## Rh(111) slab, initially bare, with S surface coverage of 5.4 atoms per square nanometre, reaction S(g) → S(surface), A = 0.75 nm² per surface cell
r2SCAN+rVV10 results
remark: this method missed its lab check; r2SCAN+rVV10's magnetism here may be an artefact
mean reaction energy (from zero up to this coverage): -5.67 eV

## initially bare TiO$_2$-terminated tetragonal SrTiO$_3$(001) surface with 2 Cl in place of each of 5.0 O per nm², reaction O(surface) + 2 HCl(g) → 2 Cl(surface) + H2O(g), A = 1.21 nm² per surface cell
rev-vdW-DF2//r2SCAN+rVV10 results
remark: not checked against measurements; a rebuilt layer, which a real surface needn't reach
mean reaction energy (from zero up to this coverage): -1.38 eV
mean reaction energy (from 2.5 per nm² up to this coverage): -1.05 eV